Computed values

When silicon diffusion from Si³⁺ to Si⁴⁺ via substitutional Ge on the O site in model A of the Si(001)/SiO₂ interface (across-type hop 2, ∠Si–O–Si = 124°) is calculated with r²SCAN (CP2K, relaxed, arrangements: 3, basis: DZVP), the ΔE of the hop is 0.130 eV.